Calculated properties

compound  symmetry  system  theory  remark  principal ⁶⁹Ga hyperfine value (smallest in size) [MHz]  principal ⁶⁹Ga hyperfine value (middle in size) [MHz]  principal ⁶⁹Ga hyperfine value (largest in size) [MHz]
monoclinic gallia  -  calcium incorporated on the gallium sublattice adjacent to germanium incorporated on the gallium sublattice (Ca_Ga–Ge_Ga), charge +1, spin 1/2, on the Ga site with 4 O at a mean 1.84 Å and the Ga site with 6 O at a mean 2.00 Å, about C1 symmetry, nucleus: Ga with 4 O at 1.81 to 1.91 Å, 1.91 Å from the atom with the most spin  HSE  the isotropic part lacks core polarization  -69.9  -74.4  -76.6
wurtzite GaN  P63mc  Ca on Ga's site next to In on Ga's site, charge +1, spin 1, about Cs symmetry, nucleus: Ga with 4 N at 1.91 to 1.99 Å, 1.99 Å from the atom with the most spin, mean of 2 alike  HSE  the isotropic part lacks core polarization  -39.6  -41.6  -43.3